DFT results

Compound  Space group  Case  Functional  Remark  Result
pyrochlore Lu2Pt2O7  -  -3.6% biaxial strain in the (111) plane, other dimensions held  r2SCAN meta-GGA  -  hole effective mass (harmonic mean over directions) 1.364 m₀; median optical transition energy E_med 6.484 eV; strain-induced change in total energy 56.06 meV atom⁻¹; mean in-plane stress σ_∥ (positive = tensile) -21.95 GPa
CHBr3  P63  at 8 GPa  DFT-LDA  doubtful  hole effective mass (harmonic mean over directions) 1.556 m₀
NaCaHfNbO6  F-43m, #216  on the lattice of NaSrHfNbO6  r2SCAN meta-GGA  doubtful  hole effective mass (harmonic mean over directions) 1.474 m₀
Mg2SiO4  P-3m1, #164  -  r2SCAN meta-GGA  -  hole effective mass (harmonic mean over directions) 3.384 m₀
MgCu2SiSSe3  Cm, #8  -0.8% biaxial strain in the (001) plane  WC  -  hole effective mass (harmonic mean over directions) 0.459 m₀
ordered WSe0.25Te1.75  P3m1, #156  -  vdW-DF2  doubtful: the gap is so narrow that the bands may be inverted  hole effective mass (harmonic mean over directions) 1.255 m₀
C4H12I2CuN20  P4nc, #104  -  r²SCAN+D3(BJ)-ATM  -  hole effective mass (harmonic mean over directions) 1.043 m₀; maximum site-projected spin moment 0.679 μ_B
BaBiSe2F  P4/nmm, #129  -  GGA-PBEsol  doubtful  hole effective mass (harmonic mean over directions) 1.421 m₀
IBrCl2  P-1  -  r²SCAN+D3(BJ)  -  hole effective mass (harmonic mean over directions) 2.191 m₀; shear modulus (VRH average) 5.74 GPa; polycrystalline Young's modulus (Hill) 14.55 GPa; Poisson's ratio (Voigt–Reuss–Hill average) 0.266
MgZn3TeSe3  Cm, #8  -  GGA-PBEsol  -  hole effective mass (harmonic mean over directions) 0.302 m₀
ZrPt2SSe5  Cm, #8  -  rev-vdW-DF2  doubtful: the gap is so narrow that the bands may be inverted  hole effective mass (harmonic mean over directions) 0.610 m₀
Ag2HfSSe2  C2/m  -  GGA-PBEsol  -  hole effective mass (harmonic mean over directions) 0.691 m₀; median optical transition energy E_med 3.547 eV
C4H5BrClN3  P-1, #2  at 0.5 GPa  rVV10  doubtful  hole effective mass (harmonic mean over directions) 1.524 m₀
CH4N2Se  Pmc21, #26  +5.4% shear strain between [100] and [001]  DFT-LDA  -  hole effective mass (harmonic mean over directions) 0.975 m₀; strain-induced change in total energy 0.240 meV atom⁻¹
LaMoN3  P21/m, #11  +2% biaxial strain in the (001) plane  GGA-PBEsol  doubtful  hole effective mass (harmonic mean over directions) 1.046 m₀
LiLuNiSi  F-43m, #216  -  DFT-LDA  -  hole effective mass (harmonic mean over directions) 0.357 m₀
Ba2PbUO6  Fm-3m, #225  -  mTASK  -  hole effective mass (harmonic mean over directions) 1.407 m₀
C3H8ClNO4  P21/c  at 1 GPa  DFT-LDA  doubtful  hole effective mass (harmonic mean over directions) 6.409 m₀
CClN  P4/nmm, #129  -  rVV10  doubtful  hole effective mass (harmonic mean over directions) 3.853 m₀
LiNa2AgO2  I4/mmm, #139  -  MS0  doubtful  hole effective mass (harmonic mean over directions) 2.158 m₀
C4H3Cl2NS  P21/c, #14  at 6 GPa  TASK  -  hole effective mass (harmonic mean over directions) 1.647 m₀
Si2CN4  Aea2  -  WC  doubtful  hole effective mass (harmonic mean over directions) 1.843 m₀
Ba2SbBr  R-3m, #166  -  EV93  doubtful  hole effective mass (harmonic mean over directions) 0.862 m₀
K5AgO2Se  P4/mmm, #123  -2% uniaxial strain along [001]  GGA-PBEsol  -  hole effective mass (harmonic mean over directions) 1.929 m₀; strain-induced change in total energy 2.162 meV atom⁻¹; axial stress under uniaxial loading (tensile positive) -1.273 GPa
CsH  Pm-3m, #221  +2% biaxial strain in the (111) plane  vdW-DF-C09  -  hole effective mass (harmonic mean over directions) 0.437 m₀; strain-induced change in total energy 1.901 meV atom⁻¹; mean in-plane stress σ_∥ (positive = tensile) 0.579 GPa
Pb2AgCuS2F2  P-4m2, #115  -  r2SCAN meta-GGA  -  hole effective mass (harmonic mean over directions) 0.940 m₀; median optical transition energy E_med 4.869 eV
ZnMoO4  I41/a  -  vdW-DF3-opt1  -  hole effective mass (harmonic mean over directions) 3.138 m₀
In2AlGa2P4As  Cm, #8  -1.2% uniaxial strain along [100]  r2SCAN meta-GGA  -  hole effective mass (harmonic mean over directions) 0.336 m₀; strain-induced change in total energy 1.363 meV atom⁻¹; axial stress under uniaxial loading (tensile positive) -1.539 GPa
Ba2MoO5  I4mm, #107  -  HSE06 hybrid DFT  doubtful  hole effective mass (harmonic mean over directions) 3.801 m₀
MgPb2SeTe2  Immm, #71  -  GGA-PBEsol  -  hole effective mass (harmonic mean over directions) 0.204 m₀
normal spinel MgAl2O4  -  -1.5% biaxial strain in the (110) plane, other dimensions held  SCAN  -  hole effective mass (harmonic mean over directions) 2.083 m₀
ZrSiO4  Cmmm, #65  -  mBJ  -  hole effective mass (harmonic mean over directions) 2.031 m₀